compound	symmetry	functional	remark	enthalpy of mixing ΔH_mix from the C2/c end members Sc3Sb2Te and Sc3Bi2Te [meV per atom]
Bi3SbSc6Te2	C2, no. 5	SOGGA	doubtful: it includes the strain energy of another functional's geometry	-0.090